Computed values

crystal  symmetry  theory  result
MgMoSe4  P2/c  r2SCAN+rVV10  density of states within about 0.4 eV of the Fermi level 0.362 states/eV per atom
MoInO2  R-3m  LDA  density of states within about 0.2 eV of the Fermi level 0.458 states/eV per atom; mean Fermi velocity 5.758 10⁵ m/s